{"formula": "gaseous SnClI3⁺", "case": "doublet, cation of: chlorotriiodotin", "xc": "ωB97X-D3(BJ)", "maximum I-Sn-I angle [deg]": 118}